Calculated properties

[r2SCAN+rVV10] a-Ag18Te82 (remark: a learned potential made the glass; this method failed its lab check; its conductivities tend to be low): kAF (T = 100 K) = 0.165 W/m-K, kAF (T = 150 K) = 0.171 W/m-K, kAF (T = 200 K) = 0.174 W/m-K, kAF (T = 250 K) = 0.175 W/m-K, kAF (T = 400 K) = 0.176 W/m-K, kAF (T = 500 K) = 0.176 W/m-K